Simulation summary

Q: What does WC give for LaNiSb (F4̄3m) (in the unit cell of LuNiSb)?
A: The net magnetization is 0.0 Bohr magnetons per atom.

Task: estimate the PBEsol result for YMnF₆ (Fm3̄m).
Answer: lowest zone-center optical phonon frequency (negative if imaginary) 12.68 cm-1